PBEsol run on CsLaTe2(11-20) slab in R-3m, thickness t = 11.7 Å finished: VBM depth below vacuum = 4.10 eV
PBEsol run on RuCuGa2(110) slab in P4/mmm, thickness t = 8.8 Å finished: density of electronic states g(E) within roughly 0.2 eV on either side of the Fermi level = 0.494 states/eV per atom
LDA run on MgNi2Al in Fm-3m finished: density of electronic states g(E) within roughly 0.2 eV on either side of the Fermi level = 0.546 states/eV per atom, mean magnitude of the group velocity on the Fermi surface = 5.995 10⁵ m/s
N12-SX run on Sr2ZnNAs(010) slab in P21/m, thickness t = 8.0 Å finished: calculated bandgap = 1.45 eV
MACE-MPA-0 (machine-learned potential) run on Mo3Co3Al2 in R32, (10-10) surface, 4.0 Å film finished: surface formation energy = 2.09 J m-2
PBEsol run on KNa2NiO2 in I4/mmm finished: lattice parameter a = 4.630 Å, length of lattice vector c = 9.011 Å, crystal density = 3.022 g/cm^3, average nearest-neighbor distance = 2.123 Å, average distance from Na to its 4 nearest neighbors = 2.370 Å
PBEsol run on IrAsTe in Pmn21, (100) surface, 13.8 Å film finished: calculated bandgap = 0.00 eV
r²SCAN run on Mg3Gd(110) slab in Fm-3m, thickness t = 7.7 Å (remark: not the ground state) finished: surface formation energy = 0.92 J m-2
PET-OMat-S (machine-learned potential) run on YNi2CuGa4(11-20) slab in R-3m, thickness t = 4.1 Å finished: surface formation energy = 1.11 J m-2
r²SCAN run on Nb3W2Mo(110) slab in P4mm, thickness t = 9.0 Å finished: work function φ = 4.53 eV
DD-r²SCANH run on Ruddlesden-Popper Ba2ZrO4, gold incorporated on the zirconium sublattice, 1 out of 5 finished: calculated energy gap between occupied and unoccupied states = 2.645 eV, net spin magnetization integrated over the cell = 1 Bohr magnetons, maximum site-projected spin moment = 0.434 Bohr magnetons
PBEsol run on Sc2TiNbGe2 in P-4m2 finished: calculated bandgap = 0.00 eV